ordered Cd0.5Zn0.5Te (P-4m2), neutral cadmium-on-tellurium antisite defect (next to 4 Cd), 32-atom supercell
functional: DFT-r2SCAN
remark: doubtful
maximum spin magnetic moment on a single atom: 0.218 μ_B

CuSiO3 (Pmma)
functional: mBEEF
remark: not the ground state
maximum spin magnetic moment on a single atom: 0.716 μ_B